crystal	case	method	remark	κ_⊥ (static, perpendicular to c, fixed strain)	static k value along c at fixed strain
gadolinium-doped wurtzite GaN (8.33% of cation sites)	(0001) film, ε_xx = ε_yy = -2%, single SQS cell (Ga44Gd4N48)	r²SCAN	not checked against measurements	9.82	11.31
wurtzite AlN co-doped with Zn (12.5% of cation sites) and Mo (4.17% of cation sites)	zero stress, one Al40Zn6Mo2N48 special quasirandom structure (SQS)	HSE06	-	9.08	11.48
wurtzite Al0.75Sc0.25N with Ga on 16.7% of the cation sites	(0001) film at +3% biaxial strain, one quasi-random Al28Sc12Ga8N48 cell	LDA	not checked against measurements	10.24	15.00
hexagonal wurtzite AlN having Mg on 18.8% of its cation sites and compensating vacancies on 6.25% of its N sites	zero stress, one Al39Mg9N45 special quasirandom structure (SQS)	PBEsol	-	8.67	10.91
wurtzite GaN co-doped with Zn (16.7% of cation sites) and Zr (16.7% of cation sites)	(0001) film, ε_xx = ε_yy = 0%, single SQS cell (Ga32Zn8Zr8N48)	LDA	not checked against measurements	11.63	15.78
wurtzite AlN co-doped with Zn (8.33% of cation sites) and Ti (8.33% of cation sites)	(0001) film, ε_xx = ε_yy = -1%, single SQS cell (Al40Zn4Ti4N48)	r²SCAN	not checked against measurements	8.62	11.10
boron-doped wurtzite AlN (20.8% of cation sites)	zero stress, one Al38B10N48 special quasirandom structure (SQS)	LDA	-	8.83	10.43
wurtzite AlN co-doped with Ca (8.33% of cation sites) and Si (8.33% of cation sites)	(0001) film, ε_xx = ε_yy = -2%, single SQS cell (Al40Ca4Si4N48)	LDA	not checked against measurements	8.44	10.10
wurtzite Al0.67Sc0.33N with La on 8.33% of the cation sites	(0001) film at -2% biaxial strain, one quasi-random Al28Sc16La4N48 cell	r2SCAN+rVV10	not checked against measurements	11.25	14.19
lanthanum-doped wurtzite Al0.75Sc0.25N (8.33% of cation sites)	zero stress, one Al32Sc12La4N48 special quasirandom structure (SQS)	LDA	-	11.30	15.56
scandium-doped wurtzite AlN (29.2% of cation sites)	zero stress, one Al34Sc14N48 special quasirandom structure (SQS)	PBEsol	-	9.79	13.17
wurtzite Al0.67Sc0.33N with Ti on 2.08% of the cation sites and C on 2.08% of the anion sites	stress-free, one quasi-random Al31Sc16TiCN47 cell	r²SCAN	-	9.70	13.43